DFT results

ωB97M-V//r²SCAN+rVV10 gives BuSH adsorbed on bare monoclinic WO3(001) (molecular adsorption, coverage 0.92 nm⁻²) (remark: not checked against measurements) an adsorption energy (negative if bound) of -1.23 eV. r²SCAN+rVV10 predicts that a free-standing (110) film of 2 cation layers cut from non-polar orthorhombic (Pbcn) HfO2 (indexed on a 4.9 × 5.7 × 5.2 Å cell, bare) (remark: not checked against measurements) has a surface stress along the cell's 5.20 Å edge (positive if tensile) of -3.37 N/m, a surface stress perpendicular to the cell's 5.20 Å edge (positive if tensile) of -0.37 N/m and a magnitude of the shear surface stress along the cell's 5.20 Å edge of 0.01 N/m.